Calculated properties

Task: estimate the r2SCAN result for MnSe (space group P6₃/mmc, hexagonal) (parallel spin alignment) (remark: doubtful: it relaxed to a cell whose proportions differ from the given one's by over 8%).
Answer: net spin moment 2.50 Bohr magnetons per atom

Task: estimate the DD-RSH-CAM result for Xe (space group P6₃/mmc, hexagonal) (at p = 2 GPa).
Answer: calculated energy band gap 9.57 eV
Experimentally, Xe (solid) at ambient pressure has a band gap of 9.3 eV (direct).

Task: estimate the SevenNet-l3i5 (machine-learned potential) result for Sn4GeSiC2 (space group Pm) (+1.5% uniaxial strain along [100]).
Answer: energy difference ΔE with respect to the unstrained lattice 0.849 meV atom⁻¹ and uniaxial stress σ (positive in tension) 0.769 GPa

Q: What does HSE06 give for ordered Rb₁.₅KLi₀.₅Sb (space group R3̄m, rhombohedral)?
A: The electron effective mass m* is 0.16 m_0.